Simulation summary

According to r2SCAN, a freestanding (110) thin film (t = 0.7 nm) of Nb (Im-3m) (3 atomic layers, with 6.4 F atoms/nm² adsorbed in an ordered layer on the top face) has a z(F) − z(highest film atom) of 1.39 angstrom and a shortest F–Nb adsorbate–substrate distance of 2.22 angstrom.